| Compound | Space group | System | Method | Remark | Highest zone-center phonon [cm⁻¹] |
|---|---|---|---|---|---|
| SrThBr6 | R-3 | - | r2SCAN | without LO-TO splitting | 187 |
| NiIn2 | I4/mcm, No. 140 | lattice fixed to that of IrIn2 | PET-OMat-S (machine-learned potential) | without LO-TO splitting | 159 |
| Mg2HgZnTe4 | Pmm2 | on the lattice of Cd2HgZnTe4 | HSE06 | without LO-TO splitting | 254 |
| Cs4ZnP2 | R-3m, No. 166 | biaxial ε∥ = +1.6%, (0001) plane | r2SCAN | without LO-TO splitting | 413 |
| BaCaMg | I4mm, No. 107 | under biaxial strain of +2% in the (110) plane, other dimensions fixed | PBEsol | without LO-TO splitting | 178 |
| La2Ni3Ge | P-6m2, No. 187 | - | HISS+SOC | without LO-TO splitting | 227 |
| MgCuIn | F-43m, No. 216 | - | PET-OMat-S (machine-learned potential) | without LO-TO splitting | 211 |
| Zr2As | I4/mmm, No. 139 | pressure: 16 GPa | r2SCAN | without LO-TO splitting | 298 |